We ran r²SCAN+SOC on palladium-site platinum (Pt(Pd)) (next to 8 Au and 4 Pd) in Pd3Au4Bi (I4/mmm) (1 of 15 replaced) (remark: doubtful: it includes the strain energy of another functional's geometry) and found that its ΔE_sub is 0.38 eV.
When nitrogen-site phosphorus (P(N)) in MAX-phase Zr2InN (1 of 8 replaced) is calculated with PET-OMat-S (machine-learned potential), the ΔE_sub is 1.66 eV.
When Cd substituting for Ga in ZrNi4Ga (F-43m) (1 in 4) is calculated with MACE-MPA-0 (machine-learned potential), the ΔE_sub is 0.49 eV.
When boron-site aluminum (Al(B)) in CuBO2 (I-42d) (1 of 10 replaced) is calculated with PBEsol, the ΔE_sub is -1.52 eV.
We ran optB88-vdW on silicon-site lead (Pb(Si)) in Ta2Si (I4/mcm) (1 of 8 replaced) (remark: doubtful: it includes the strain energy of another functional's geometry) and found that its ΔE_sub is 4.76 eV.
When Co substituting for Fe in V3Fe (Pm-3n) (1 in 8) is calculated with PBEsol, the ΔE_sub is -0.10 eV.
We ran r²SCAN+SOC on Cd substituting for Pd in La2Ir3PdAl4 (P-4m2) (1 in 4) (remark: doubtful: it includes the strain energy of another functional's geometry) and found that its ΔE_sub is 2.00 eV.
When silver-site mercury (Hg(Ag)) in Ag2GeSTe2 (Cm) (1 of 12 replaced) is calculated with r²SCAN+D3(BJ)-ATM (remark: doubtful: it includes the strain energy of another functional's geometry), the ΔE_sub is 0.13 eV.
When barium-site rubidium (Rb(Ba)) in BaCa2Au2 (Cmc2_1) (1 of 6 replaced) is calculated with PBEsol, the ΔE_sub is 0.89 eV.
We ran PBEsol on gallium-site sodium (Na(Ga)) in Ga2S2Te (I4_1md) (1 of 16 replaced) and found that its ΔE_sub is 0.94 eV.
When Pb substituting for Sb in BaLaPd2Sb2 (P-3m1) (1 in 8) is calculated with PET-OMat-S (machine-learned potential), the ΔE_sub is 1.34 eV.
We ran BLYP on thallium-site cadmium (Cd(Tl)) (site 1 of 2) in KNaTl2Br4 (P2/m) (1 of 8 replaced) (remark: doubtful: it includes the strain energy of another functional's geometry) and found that its ΔE_sub is 1.53 eV.